Compound, Space group, Case, Theory, Nitrogen adsorption energy in the random phase approximation [eV]
NaB₆(111), Pm-3m, sites: 1, "RPA, on RPBE's structures", -1.07